* (POCl3)(Cl2) in P21/m: r2SCAN+D4 formation energy -0.92 eV/atom
* LaAuGa intermetallic in P-6m2: r2SCAN formation energy -0.87 eV/atom
* calcium oxide CaO2 in P2_12_12_1: r2SCAN formation energy -2.15 eV/atom [experimental value: CaO2 (CaC2 type, I4/mmm): formation enthalpy = -2.277 eV/atom (298 K)]
* RbBBrF3 in Pmn21: r2SCAN+rVV10 formation energy -2.70 eV/atom
* Cl4Cr2O2Zn in Cm: r2SCAN+rVV10 formation energy -1.84 eV/atom
* cobalt manganese iron oxide CoMnFe4O8 in F-43m: r2SCAN+U formation energy -1.71 eV/atom
* In(OH)2F·H2O in P-1: r2SCAN+rVV10 formation energy -1.48 eV/atom
* NbN in I4/m: r2SCAN formation energy -0.98 eV/atom [experimental value: NbN (phase not stated): formation enthalpy = -56.2 kcal/mol (298 K)]
* elpasolite Cs2F6NaY: PBE0 formation energy -3.48 eV/atom
* lutetium sulfide LuS2 in P2_1/c: PBE formation energy -1.61 eV/atom
* KCdBi2 intermetallic in I4/mmm: r2SCAN formation energy -0.26 eV/atom
* BaCd(CO3)F2 in P63/mmc: r2SCAN formation energy -2.49 eV/atom
* SrCrSb in P4/nmm: r2SCAN+rVV10 formation energy -0.69 eV/atom
* chalcopyrite AlCuS2 in I-42d: HSEsol formation energy -1.00 eV/atom
* lithium scandium indium bromide Li2ScInBr6 in C2/m: r2SCAN+rVV10 formation energy -1.59 eV/atom
* LaIrAl2 intermetallic in Cmcm: r2SCAN formation energy -0.87 eV/atom
* TiCoRhSn intermetallic in F-43m: r2SCAN formation energy -0.57 eV/atom
* cesium potassium cadmium phosphide Cs2KCd3P3 in P4/nmm: r2SCAN formation energy -0.47 eV/atom
* Ti6RhIr in Pm-3: PBE formation energy -0.49 eV/atom
* barium manganese tin antimonide BaMn2SnSb in P4/nmm: r2SCAN formation energy -0.55 eV/atom
* LuO9P3 in Cc: r2SCAN formation energy -2.71 eV/atom
* RaAl2Te4 in Fddd: r2SCAN+rVV10 formation energy -1.02 eV/atom
* lithium thallium bromide Li3Tl3Br10 in P-1: r2SCAN+rVV10 formation energy -1.04 eV/atom
* Ru8B7P in Pmm2: r2SCAN formation energy -0.36 eV/atom
* Na3ScO3 in Pm-3m: r2SCAN formation energy -2.25 eV/atom
* lanthanum tin telluride La2SnTe3 in P-4m2: r2SCAN+rVV10 formation energy -1.53 eV/atom
* actinium cobalt manganese oxide Ac2CoMnO6 in Fm-3m: r2SCAN+U formation energy -2.85 eV/atom
* La2ZnSb4 in P-4m2: r2SCAN+rVV10 formation energy -0.95 eV/atom
* Be3K2O3S in P321: r2SCAN+rVV10 formation energy -2.24 eV/atom
* AgAlS2 in P-4m2: HSE06 formation energy -0.87 eV/atom
* NaZnGeF7 in Ima2: HSE06 formation energy -2.66 eV/atom
* barium lutetium bismuth oxide Ba2LuBiO6 in C2/m: PBE formation energy -2.41 eV/atom